Computed values

Task: estimate the PBE+D3(BJ) result for a neutral Bi-site vacancy in SnBi2Sb2Te7 (P-3m1) (36-atom cell, chemical potentials of the pure elements).
Answer: formation energy 2.02 eV

Task: estimate the MS2 result for a neutral Si self-interstitial in SnSi3Ge4 (P-43m) (32-atom cell, chemical potentials of the pure elements) (remark: doubtful: it includes the strain energy of another functional's geometry).
Answer: formation energy 4.31 eV

Q: What does WC give for a neutral Se-site vacancy (site 3 of 4) in TaNb3Se8 (P2/m) (24-atom cell, chemical potentials of the pure elements) (remark: doubtful: it includes the strain energy of another functional's geometry)?
A: The formation energy is 3.34 eV.

Task: estimate the PBEsol result for a neutral Sb antisite on the Bi site (site 1 of 2) in a sheet of Bi2InSbTe6 (20-atom cell, chemical potentials of the pure elements).
Answer: formation energy 0.21 eV

Q: What does PET-OMat-S (machine-learned potential) give for a neutral Sb-site vacancy in cubic Ti3Sb (Ti-rich limit, 32-atom supercell)?
A: The formation energy is 2.59 eV.

Q: What does PBE give for a neutral Hf-site vacancy in C15 HfZn2 (Fd-3m) (Zn-rich limit, 24-atom supercell) (remark: doubtful: it includes the strain energy of another functional's geometry)?
A: The formation energy is 0.84 eV.

Task: estimate the PBEsol result for a neutral Ga-site vacancy in MnPtGa (P63/mmc) (36-atom cell, chemical potentials of the pure elements).
Answer: formation energy 1.90 eV

Q: What does r²SCAN+D3(BJ) give for a neutral As-site vacancy (site 6 of 6) in In7AlAs6Sb2 (Pm) (32-atom cell, chemical potentials of the pure elements) (remark: doubtful: it includes the strain energy of another functional's geometry)?
A: The formation energy is 2.75 eV.

Q: What does rSCAN give for a neutral Li antisite on the Mg site in Li2Mg (Cmcm) (Li-rich limit, 36-atom supercell) (remark: doubtful: it includes the strain energy of another functional's geometry)?
A: The formation energy is -0.02 eV.

Q: What does r2SCAN give for a neutral Ti-site vacancy in tausonite (SrTiO3) (35-atom cell, chemical potentials of the pure elements)?
A: The formation energy is 16.36 eV.

Task: estimate the r2SCAN result for a neutral Cu-site vacancy in Y2InCu (P4/mmm) (32-atom cell, chemical potentials of the pure elements).
Answer: formation energy 0.73 eV

Q: What does PBE give for a neutral Be-site vacancy (site 1 of 3) in Be3Cu (C2/m) (Cu-rich limit, 24-atom supercell) (remark: doubtful: it includes the strain energy of another functional's geometry)?
A: The formation energy is 0.66 eV.